We ran DFT (PBEsol) on SnPtLu [P-62m, #189] and found that its volume per atom is 20 Å³/atom. We ran r2SCAN+rVV10 on SrPd [Fm-3m] and found that its enthalpy of formation is -0.4 eV/atom. When Ru2VY [Fm-3m, #225] is calculated with DFT (r2SCAN), the density is 8.80 g/cm³, the signed distance to the hull of all other phases (positive above) is 191 meV/atom, the E_coh per atom is 5.50 eV/atom and the density of states at the Fermi energy is 0.32 per eV per atom. We ran a learned potential, on slabs that it relaxed and DFT didn't on ZnRh2Sr2 [P-3m1, #164] and found that its weighted surface energy ⟨γ⟩ from the Wulff construction (slabs optimised with an ML potential, not with DFT) is 0.54 J m⁻², its Wulff area fraction of the main facet family from slabs relaxed with a machine-learning potential but not with DFT is 58 %, its flatness of the equilibrium crystal shape from slabs relaxed with a machine-learning potential rather than DFT is 2.9, its elongation of the equilibrium crystal shape from slabs relaxed with a machine-learned potential rather than DFT is 1 and its sphericity of the equilibrium crystal shape from slabs relaxed with a machine-learning potential rather than DFT is 0.77. We ran hybrid DFT (HSE06) on Nd4C3O4 [P2/m, #10] (remark: 4f levels left out) and found that its calculated smallest direct gap is 2.04 eV. When ordered MgIn0.2Al1.8Te4 [I-4, #82] is calculated with derived from HSE06, and from the study of doping limits (r2SCAN+rVV10, against HSE06's band edges), the Fermi energy range ΔE_F between the two doping limits is 0.31 eV. We ran hybrid DFT (HSE06) on AlYCaGeO6 [Pc, #7] and found that its high-frequency dielectric constant is 3.69, its wavenumber of the lowest optical phonon at the Γ point is 137 cm⁻¹ and its highest zone-centre phonon wavenumber with the longitudinal-optical (LO) correction is 784 cm⁻¹. When ordered In0.0625Ga0.9375N [I-43m, #217] is calculated with DFT (r2SCAN), the bulk modulus is 192 GPa.